According to rev-vdW-DF2, a bilayer of GaSe-type Ga2SSe (S-Ga-Ga-Se from the bottom) on SnS2 in AbC BaaB stacking (site order bottom to top, uppercase = anion, coherently strained layers) (remark: not checked against measurements) has a valence-band maximum (VBM) vs. vacuum above the slab of -6.001 eV and an E_CBM − E_vac (top side) of -5.227 eV.
At the r2SCAN+rVV10 with PBEsol's Born charges and ε∞ level, a (110) superlattice of perovskite SrTiO3 and CaTiO3 (2 and 2 cation planes in turn, stress-free, space group P-1, pseudocubic axes a ≤ b, single domain at 0 K and fixed strain) (remark: this method missed its lab check; omits the quantum motion that keeps real SrTiO3 non-polar) shows a cross-plane relative permittivity ε_r between applied fields of ±1 MV/cm of 234, a P(1 MV/cm) − P(0) normal to the layers of 20.65 μC/cm² and a stored energy density at an out-of-plane field of 1 MV/cm of 6.86 J/cm³.
According to r²SCAN, As on Ga's site next to B on Ga's site in zinc-blende GaAs (F-43m) (charge 0) (remark: such values missed their lab check; one k-point can split like atoms by about 0.3 eV) has an As 3d initial-state CLS (binding-energy scale, perfect-crystal reference) of one atom at a distance of 1.2 Å from the defect centre of -0.02 eV, an As 3d initial-state CLS (binding-energy scale, perfect-crystal reference) of one atom at a distance of 2.1 Å from the defect centre of 0.94 eV, an As 3d initial-state CLS (binding-energy scale, perfect-crystal reference) of one atom at a distance of 2.9 Å from the defect centre of 0.25 eV, an As 3d initial-state CLS (binding-energy scale, perfect-crystal reference) of one atom at a distance of 3.0 Å from the defect centre of 0.24 eV, an initial-state As 3d core-level shift (CLS) in binding energy vs. pristine bulk, mean over 2 atoms 3.3 Å from the defect centre of 0.38 eV and an As 3d initial-state CLS (binding-energy scale, perfect-crystal reference) of one atom at a distance of 4.0 Å from the defect centre of 0.15 eV.
At the r2SCAN+rVV10//rev-vdW-DF2 level, the reaction HfF4(g) + 4 SiH4(g) → HfSi2(s) + 2 SiF2(g) + 8 H2(g) (remark: this method missed its lab check, putting depositions too far uphill) shows a reaction energy from total electronic energies of 2.77 eV, a reaction free energy at 200 °C with each gas at 1 bar of -0.22 eV, a reaction free energy at 300 °C with each gas at 1 bar of -0.78 eV and a reaction free energy at 400 °C with each gas at 1 bar of -1.36 eV.
According to r2SCAN+rVV10, polar orthorhombic (Pca21) HfO2 with Ca on 6.25% of the cation sites and W on 6.25% of the cation sites (stress-free, one quasi-random Hf28Ca2W2O64 cell, lowest unconstrained path found for polarization reversal in 32 formula units) has a volume per cation site (TS) of 33.54 Å3 and a calculated E_gap (at the transition state) of 3.0 eV.
According to PBE0-D3(BJ) on r2SCAN+rVV10 geometries, one Ar atom in SnO2 glass (remark: not checked against measurements; a learned potential made the glass; in some cells a lower path may be missing, or what the saddle joins is unconfirmed, or the top is approximate, as no saddle converged) has a permeation energy barrier ΔE_perm (top of the easiest pathway through the glass, with the free gas as zero), median value for 5 cells of 5.11 eV and a median E_a for diffusion (highest transition state on the easiest route through the glass vs. the most stable site, n = 5 cells) of 3.33 eV.
According to rev-vdW-DF2, surface decomposition of AlCl3* to AlCl2* + Cl* on the Al termination of Ni2Al3(10-11) has a breaking Al-Cl bond distance at the TS of 3.31 Å, an abs(ν_imag) at the TS, rigid slab of 66 cm⁻¹, a Q_ads^TS (Bader, net) of -1.57 e and a zero-point vibrational energy correction to the forward reaction barrier of -0.02 eV.
According to PBE0-D4//rev-vdW-DF2, the sublimation Mg2(C9H20NSi)4(s) → Mg2(C9H20NSi)4(g) (C9H20NSi has SMILES C[Si](C)(C)[N-]C1CCCCC1) (molecular solid crystallizing in P-1, primitive cell containing 1 formula unit) (remark: the same calculation in rev-vdW-DF2 missed its lab check on differences between like compounds) has a static-lattice sublimation energy of 172.3 kJ/mol, a sublimation enthalpy ΔH_sub at 298 K of 171.7 kJ/mol and a D4 term of the sublimation energy excluding zero-point and thermal effects of 208.2 kJ/mol.